First-principles data

r²SCAN+rVV10 run on La2AgTe4 (P21/m) finished: band centre from the Fermi level (filled shells, Te 5s) = -11.58 eV, electrons per atom (filled shells, Te 5p) = 4.5, band centre from the Fermi level (filled shells, Te 5p) = -3.12 eV
r2SCAN meta-GGA run on Mg3Pt2Cu (Cmmm) finished: mean Bader charge (Mg) = 1.61 e, mean Bader charge (Pt) = -1.97 e, mean Bader charge (Cu) = -0.88 e
r2SCAN meta-GGA run on MgPt12Y3 (P4/mmm) finished: wavelength (dip in reflectance) = 740 nm, reflectance (dip in reflectance) = 47 %
r2SCAN meta-GGA run on Nb10O19SiSr (P63) finished: electron density of states mass = 6.9 m_e, effective density of conduction states at 300 K = 4.5e+20 per cm³, distance to the next conduction band of its spin = 0.00 eV, hole mass = 8.1 m_e, hole density of states mass = 8.1 m_e, effective density of valence states at 300 K = 5.8e+20 per cm³